Formula; Symmetry; System; Functional; Remark; Integrated p spin density inside the atomic PAW sphere [electrons]
monoclinic HfO₂; P2₁/c; Fe(Hf), charge -1, spin 5/2, about C1 symmetry, nucleus: O with 3 Hf at 2.11 to 2.19 Å and 1 Fe at 2.30 Å, 2.3 Å from the atom with the most spin; DFT-HSE06; -; 0.037
alpha-quartz SiO₂; -; Ptᵢ, charge +1, spin 1/2, about C2 symmetry, nucleus: O with 2 Si at 1.61 to 1.63 Å, 2.67 Å from the atom with the most spin, mean of 2 alike; DFT-HSE06; -; 0.013
α-Al₂O₃; R-3c; As(Al), charge -3, spin 1/2, about C1 symmetry, nucleus: O with 3 Al at 1.77 to 1.84 Å, 2.35 Å from the atom with the most spin; DFT-HSE06; this charge is never the stable one; 0.070